First-principles data

PBEsol + Boltzmann transport with electron-phonon scattering run on L12 Pd3Sc [#221] (remark: the same calculation in r2SCAN missed its lab check) finished: phonon-limited resistivity at 295 K = 11.4 μΩ cm, electron mean free path at 295 K, as ρλ over the phonon-limited resistivity = 9.77 nm
PBEsol + Boltzmann transport run on Heusler AlCu2Zr [#225] (remark: the same calculation in r2SCAN missed its lab check) finished: phonon-limited resistivity at 295 K = 17.4 μΩ cm, phonon-limited resistivity at 373 K = 22.3 μΩ cm, phonon-limited resistivity at 673 K = 40.4 μΩ cm